DFT results

r2SCAN+U gives BaNiTeO₆ [P312, no. 149] a highest infrared-active longitudinal optical mode frequency of 705 cm⁻¹.
r2SCAN and HSE06 gives Sr₂CuF₆ [Cmce, no. 64] a highest infrared-active longitudinal optical mode frequency of 558 cm⁻¹.
r2SCAN+U and HSE06 predicts that Sr₂FeSbO₆ [I4/m, no. 87] (remark: has imaginary modes) has a highest infrared-active longitudinal optical mode frequency of 751 cm⁻¹.
r2SCAN meta-GGA gives Sr₂PdSn₂O₈ [C2/m, no. 12] a highest infrared-active longitudinal optical mode frequency of 658 cm⁻¹.
r2SCAN meta-GGA gives BaSi4O9 [P-6c2] a highest infrared-active longitudinal optical mode frequency of 1139 cm⁻¹.
r2SCAN meta-GGA predicts that ScTaCo2Sb2 [Pmn21] has a highest infrared-active longitudinal optical mode frequency of 310 cm⁻¹.
r2SCAN meta-GGA predicts that andalusite-type Al₂GeO₅ (remark: has imaginary modes) has a highest infrared-active longitudinal optical mode frequency of 937 cm⁻¹.
r2SCAN meta-GGA gives delafossite CuTaN2 [R-3m] a highest infrared-active longitudinal optical mode frequency of 708 cm⁻¹.
r2SCAN and r2SCAN+rVV10 gives Pd₂GeO₆ [C2/m, no. 12] a highest infrared-active longitudinal optical mode frequency of 664 cm⁻¹.
r2SCAN and r2SCAN+rVV10 predicts that Ba₂ZnHfS₅ [Cmc2₁, no. 36] has a highest infrared-active longitudinal optical mode frequency of 352 cm⁻¹.
r2SCAN meta-GGA predicts that SrTiTeO₆ [P3̄1c, no. 163] has a highest infrared-active longitudinal optical mode frequency of 736 cm⁻¹.
r2SCAN+U and HSE06 predicts that LiFeSiO₄ [Pc, no. 7] has a highest infrared-active longitudinal optical mode frequency of 1025 cm⁻¹.
r2SCAN and HSE06 gives Gd2Ti4O11 [C2/c] a highest infrared-active longitudinal optical mode frequency of 855 cm⁻¹.
r2SCAN meta-GGA predicts that beryllium sulfate (BeSO₄) [I4̄, no. 82] has a highest infrared-active longitudinal optical mode frequency of 1270 cm⁻¹.
r2SCAN meta-GGA predicts that silver bismuth tungstate (AgBiW₂O₈) [I4̄, no. 82] has a highest infrared-active longitudinal optical mode frequency of 874 cm⁻¹.
r2SCAN meta-GGA predicts that K2TeO3 [P-3] has a highest infrared-active longitudinal optical mode frequency of 772 cm⁻¹.
r2SCAN meta-GGA predicts that Sr₅(BO₃)₃Cl [C222₁, no. 20] has a highest infrared-active longitudinal optical mode frequency of 1357 cm⁻¹.
r2SCAN and r2SCAN+rVV10 gives Ba₃SrCa₂Te₆ [C2/m, no. 12] a highest infrared-active longitudinal optical mode frequency of 194 cm⁻¹.
r2SCAN and HSE06 gives 6H-perovskite Ba₃YRu₂O₉ a highest infrared-active longitudinal optical mode frequency of 738 cm⁻¹.
r2SCAN+U and HSE06 gives CaInMoF₆ [P3̄1c, no. 163] a highest infrared-active longitudinal optical mode frequency of 510 cm⁻¹.
r2SCAN and r2SCAN+rVV10 gives Rb₄CdCl₆ [R3̄c, no. 167] a highest infrared-active longitudinal optical mode frequency of 212 cm⁻¹.
r2SCAN+U and HSE06 gives GaAlCrF₆ [C2, no. 5] a highest infrared-active longitudinal optical mode frequency of 663 cm⁻¹.
r2SCAN and r2SCAN+rVV10 gives InGeSe₃ [P3̄1m, no. 162] a highest infrared-active longitudinal optical mode frequency of 297 cm⁻¹.
r2SCAN meta-GGA gives calcium pyrovanadate (Ca₂V₂O₇) [C2/m, no. 12] a highest infrared-active longitudinal optical mode frequency of 993 cm⁻¹.